{"formula": "CdZn3S3Se(010)", "sg": "Cm", "case": "9.8 Å thick layer", "xc": "DFT-HSE06", "conduction band minimum below the vacuum level [eV]": 3.5}
{"formula": "KNaLaNbO5", "sg": "P4/nmm", "case": "(100) surface, 5.8 Å film", "xc": "HSE12s", "conduction band minimum below the vacuum level [eV]": 1.9}
{"formula": "MgAs2O6(11-20)", "sg": "P-31m", "case": "7.2 Å thick layer", "xc": "DFT-PBEsol", "conduction band minimum below the vacuum level [eV]": 5.8}
{"formula": "strontium metavanadate (SrV2O6)", "sg": "C2/c", "case": "(001) face, 5.6 Å thick layer", "xc": "PBEsol+U", "conduction band minimum below the vacuum level [eV]": 4.9}